First-principles data

| Compound | Space group | Case | Functional | Remark | Result |
|---|---|---|---|---|---|
| Li2HfP2 | P-3m1 | - | BEEF-vdW | - | average DOS within approximately ±0.2 eV of the Fermi level 0.068 states/eV per atom; G_VRH 45.52 GPa; Young's modulus (Voigt–Reuss–Hill average) 113.1 GPa; single-crystal elastic constant C11 141.9 GPa; single-crystal elastic constant C12 46.94 GPa; single-crystal elastic constant C13 40.18 GPa |
| trigonal barium strontium zinc germanide BaSrZn2Ge2 | P-3m1, No. 164 | - | DFT-PBEsol | - | formation enthalpy -0.53 eV per atom |
| orthorhombic cobalt indium boride Co2InB2 | Cmmm, No. 65 | - | DFT-r2SCAN | - | volume 10.2 Å3/atom |
| monoclinic P1 Ru1 Se1 | P21/c, No. 14 | - | N12-SX | - | calculated VBM–CBM gap 0.90 eV |
| TiCr2 | Fd-3m | -0.5% uniaxial strain along [111] | DFT-HSE06 | without LO-TO splitting | maximum zone-center phonon frequency (no LO-TO splitting) 411 cm^-1 |
| monoclinic Al1 As1 Ga3 N3 | Cm, No. 8 | - | DFT-r2SCAN | without LO-TO splitting | maximum zone-center phonon frequency (no LO-TO splitting) 635 cm^-1 |
| orthorhombic Sr-Ca-Cu compound SrCaCu2 | Amm2, No. 38 | - | DFT-HSE06 | doubtful: it includes the strain energy of another functional's geometry | formation enthalpy -0.07 eV per atom |
| CdZn3W4Se16 | P2 | - | DFT-PBEsol | - | volume 22.5 Å3/atom |
| trigonal Pt1 S2 Se2 Sn1 | P-3m1, No. 164 | - | rVV10 | - | volume 22.8 Å3/atom |
| cubic scandium rhodium copper silicide ScRhCuSi | F-43m, No. 216 | - | DFT-PBEsol | - | bulk modulus B0 165 GPa |
| tetragonal Zn-Cu compound Zn5Cu4 | I4/mmm, No. 139 | at 8 gigapascals | HSEsol | - | calculated VBM–CBM gap 0.00 eV |
| scheelite zirconium germanate | - | +1.6% equibiaxial strain in (100) | PET-OMAD-S (machine-learned potential) | - | frequency of the lowest Γ-point optical mode (negative values denote imaginary frequencies) 155.8 cm^-1 |
| double perovskite Ba2ScNbO6 | - | - | DFT-HSE06 | - | calculated VBM–CBM gap 4.28 eV |
| cubic La-Pt-Zn compound LaPt4Zn | F-43m, No. 216 | - | PET-OMAD-S (machine-learned potential) | - | volume 18.1 Å3/atom |
| tetragonal At2 Cs2 Na2 O1 | I4/mmm, No. 139 | - | DFT-PBEsol | without LO-TO splitting | maximum zone-center phonon frequency (no LO-TO splitting) 290 cm^-1 |
| orthorhombic W-Ag compound W5Ag | Cmmm, No. 65 | -2% equibiaxial strain in (001) | MACE-MPA-0 (machine-learned potential) | - | frequency of the lowest Γ-point optical mode (negative values denote imaginary frequencies) 64.82 cm^-1 |
| L12 PtAu3 | - | - | DFT-PBEsol | - | average DOS within approximately ±0.2 eV of the Fermi level 0.487 states/eV per atom; average Fermi velocity 6.792 10⁵ m/s; unscreened plasma energy averaged over polarisation directions 6.930 eV; direction-averaged resistivity scaling figure of merit (ρ0λ) 9.494 10⁻¹⁶ Ω m² |
| tetragonal Cd4 S3 Se1 | P-4m2, No. 115 | - | Stillinger-Weber (force field) | - | volume 25.5 Å3/atom |
| orthorhombic As4 In6 P1 Sb1 | Pmm2, No. 25 | - | DFT-r2SCAN | - | Debye temperature ΘD from the average sound velocity 243.9 K |
| monoclinic magnesium zinc cadmium chloride Mg3ZnCd2Cl6 | C2/m, No. 12 | - | DFT-HSE06 | - | formation enthalpy -1.33 eV per atom |
| Sn2GeSSe5 | P3m1 | +1.8% shear strain between [11-20] and [1-100] | r2SCAN+D3(BJ) | - | mean nearest-neighbour distance 2.621 Å; minimum distance from Sn to its nearest neighbors 2.673 Å; d_max from Sn to its first coordination shell 2.694 Å |
| rhombohedral Sb4 Se3 | R-3m, No. 166 | ε_[1-100] = -1%, uniaxial | r2SCAN+D3(BJ) | - | frequency of the lowest Γ-point optical mode (negative values denote imaginary frequencies) 25.51 cm^-1 |
| tetragonal Mg-Sc-Cu compound MgSc2Cu | P4/mmm, No. 123 | - | DFT-HSE06 | - | volume 20.6 Å3/atom |
| trigonal barium zirconium lead oxide Ba3Zr2PbO9 | P-3m1, No. 164 | -1.5% equibiaxial strain in (0001) | DFT-HSE06 | - | calculated VBM–CBM gap 4.61 eV |